First-principles data

According to HSE06, SnSi3 (P-4m2) (at 0.5 GPa) has a calculated VBM–CBM gap of 0.75 eV.
According to r²SCAN, Sc4GaN5 (R-3m) has a harmonic average of the effective mass of holes over crystal directions of 0.655 m_0.
According to HSE06, ordered KCaAs₀.₅P₀.₅ (P4̄m2, #115) has a calculated VBM–CBM gap of 2.06 eV.
According to GGA-PBEsol, Sb2SiO5 (Cmc21) has a lowest zone-centre optic mode frequency (negative when imaginary) of 46.66 cm^-1, an ε∞ (isotropic average) of 4.834 and a static refractive index n(0) averaged over directions of 2.199.
At the r²SCAN level, CdScLaMg (F4̄3m, #216) (+2% uniaxial strain along [100], other dimensions held) shows a N(E) within ~0.2 eV of EF of 1.127 states/eV per atom, an avg. Fermi velocity vF of 2.601 10⁵ m/s, a strain energy of 2.962 meV atom⁻¹ and a tension-positive uniaxial stress of 1.749 GPa.
At the r²SCAN level, AlMnF₅ (Immm, #71) (+0.8% biaxial strain in the (100) plane) shows a lowest zone-centre optic mode frequency (negative when imaginary) of 53.41 cm^-1.
According to r²SCAN, Ru₄NiCo₃ (Im3̄m, #229) has a V/N of 12.7 A^3/atom.
According to MACE-MPA-0 (machine-learned potential), ordered Sn₀.₃₇₅Si₀.₆₂₅ (R3m, #160) (at 2 GPa) has a lowest zone-centre optic mode frequency (negative when imaginary) of 48.51 cm^-1.
At the LDA level, CrGe₂ (I4/mmm, #139) shows a V/N of 13.0 A^3/atom.
According to HSE12, Ag₅Ti₃ (Amm2, #38) has a N(E) within ~0.4 eV of EF of 0.387 states/eV per atom, a spin polarisation near the Fermi level of -16.01 % and a maximum local spin moment of 1.441 μ_B.
According to r²SCAN+SOC, GaMoAs (P4/nmm, #129) (on the lattice of TaGaAs) has a N(E) within ~0.2 eV of EF of 0.136 states/eV per atom.
According to rMS-RPBEl, Co₂Ru₃Nb (P6̄m2, #187) has a V/N of 13.3 A^3/atom.
At the BLYP level, AuMgSrSiGe (C222₁, #20) (remark: doubtful: it includes the strain energy of another functional's geometry) shows an enthalpy of mixing ΔH_mix from the I4̄m2 end members SrMgAuSi₂ and SrMgAuGe₂ of -0.650 meV atom⁻¹.
According to GGA-PBEsol, NiTeSe4 (P-1) (on the lattice of PtTeSe4) has a N(E) within ~0.2 eV of EF of 0.510 states/eV per atom.
At the r²SCAN level, NiAl5 (C2/m) (remark: without LO-TO splitting) shows a highest Γ-point phonon frequency of 406 cm^-1.
At the r²SCAN+D3(BJ) level, Hf2Se3Te (P3m1) (-2.25% uniaxial strain along [1-100], other dimensions held) (remark: without LO-TO splitting) shows a highest Γ-point phonon frequency of 229 cm^-1.